DFT results

HSE06 ΔSCF on r2SCAN+rVV10 geometries gives a C atom (in CO2; bonded to 2 O, and to O of the surface) of reacted CO2 (turned into CHO3 (with OH from the slab, on Hf)) on hydroxylated monoclinic HfO₂ (-111) facet with 2.3 terminal OH and 2.3 μ-OH groups per nm² (surface coverage 0.76 nm⁻²) (remark: not checked against measurements; other products may be lower; less sure, as electrons probably drifted into a level that the hole pulls down) a core-level C 1s binding-energy shift (relative to C bonded to 2 O in gaseous CO2) of -2.24 eV.

a collision-limit estimate on r2SCAN-D4//PBE0-D3(BJ) predicts that the gas-phase reaction BiMe2(SMe) → BiMe2 + SMe (remark: not checked against measurements) has a log10 of an upper bound on the high-pressure rate constant in s⁻¹ (200 °C) of -5.5, a log10 of an upper bound on the high-pressure rate constant in s⁻¹ (300 °C) of -1.4 and a log10 of an upper bound on the high-pressure rate constant in s⁻¹ (400 °C) of 1.5.

ωB97M-V//r2SCAN+rVV10 predicts that C2H4 adsorbed on amorphous Al2O3 with 7.2 OH per nm² (coverage 0.90 per nm², intact) (remark: not checked against measurements; one small patch, and a learned potential made the glass; the surface is metastable, as it has a lower form) has an adsorption energy (negative if bound) of -0.49 eV.

RPBE ΔSCF on r2SCAN+rVV10 geometries gives an N atom (bonded to 3 C) of intact adsorbed NEt3 on Ru(0001)-(2×2) with 0.25 ML of O in hcp sites (surface coverage 0.99 nm⁻²) (remark: not checked against measurements) a core-level N 1s binding-energy shift (relative to N bonded to 3 C in gaseous NEt3, after adding the adsorbate-free surface's work function) of -0.40 eV.

HSE06 on r2SCAN+rVV10 geometries predicts that antipolar Pbca ZrO₂ co-doped with 6.25% Y and 6.25% Sc on the cation sublattice and charge-compensated by 3.12% vacancies on the O sublattice (fully relaxed, single Zr₂₈Y₂Sc₂O₆₂ SQS) (remark: not checked against measurements; a more distorted form of the stress-free polar phase is lower) has an energy relative to the polar Pca21 phase of -1.7 meV per formula unit.

PBEsol (partly with r2SCAN force constants) + T-matrix and Boltzmann transport predicts that Li substituting for Al (Li_Al) in 2H-AlN (neutral defect with 2 unpaired electrons, concentration 1 × 10²⁰ cm⁻³) (remark: the same calculation in r2SCAN missed its lab check; leaves out scattering by the defect's spin or reorientation; the change in the bonds probably reaches beyond the atoms calculated; rough, as its electronic state depends on the k-points; sensitive to a small gap between the defect's levels) has a mean phonon-defect scattering rate from the mass change alone (2 THz) of 0.069 ns⁻¹, a mean phonon-defect scattering rate from the mass change alone (3 THz) of 0.33 ns⁻¹, a mean phonon-defect scattering rate from the mass change alone (4 THz) of 1.0 ns⁻¹, a mean phonon-defect scattering rate from the mass change alone (6 THz) of 5.0 ns⁻¹, a mean phonon-defect scattering rate from the mass change alone (8 THz) of 26 ns⁻¹ and a mean phonon-defect scattering rate from the mass change alone (12 THz) of 92 ns⁻¹.

ωB97M-V//ωB97X-D3(BJ) predicts that the gas-phase dissociative electron attachment e⁻ + InMe2(NEt2) → InMe(NEt2) + CH3⁻ (remark: not checked against measurements) has a thermochemical threshold energy at 0 K of 2.70 eV.

HSE06 on r2SCAN+rVV10 geometries gives vacancy-compensated Ca-doped Pca2₁ ZrO₂, Ca on 3.12% of cation sites and vacancies on 1.56% of O sites ((111) film, εxx = εyy = -1%, single SQS cell (Zr₃₁CaO₆₃), lowest unconstrained switching pathway found, 32 f.u. switched) a calculated band gap (at the transition state) of 5.42 eV.